Calculated properties

GGA-PBEsol predicts that SSc$_2$Se$_3$Zn in P1, #1 has an ε(0) of 10.0.